Task: estimate the SOGGA result for a neutral arsenic-on-rhodium antisite in As1 Ca2 Rh3 (R-3m) (24-atom simulation cell, with respect to the elemental phases) (remark: doubtful: it includes the strain energy of another functional's geometry).
Answer: defect formation energy -0.29 eV

Q: What does PBEsol give for a neutral sulfur-site vacancy (site 1 of 4) in Pt1 S6 Sn3 Te2 (Cm) (24-atom simulation cell, with respect to the elemental phases)?
A: The defect formation energy is 1.72 eV.